Computed values

Within hybrid DFT (HSE06), In3AsS3 (Cm) is found to have a theoretical band gap of 1.73 eV.